Computed values

Q: What does rev-vdW-DF2 give for atomic B on the Si-terminated hexagonal MoSi2(10-11) surface (1.4 B/nm², most stable site)?
A: The lowest of the three vibrational frequencies of B (host atoms fixed) is 356 1/cm, the second lowest of the three B normal-mode frequencies in a rigid host is 590 1/cm and the highest of the three vibrational frequencies of B (host atoms fixed) is 768 1/cm.

Q: What does rev-vdW-DF2 give for the transition state for B diffusion into Si-terminated NiSi2(111) (θ_B = 2.0 atoms/nm², between the lowest energy minima in the depth ranges 0–2.58 Å and 2.58–5.16 Å) (remark: the saddle leads to a state with a displaced host atom)?
A: The frozen-host vibration frequency of the boron atom for the softer of its two modes transverse to the path is 445 1/cm and the wavenumber ν̃ of the higher of two localised B modes across the path in a static lattice is 686 1/cm.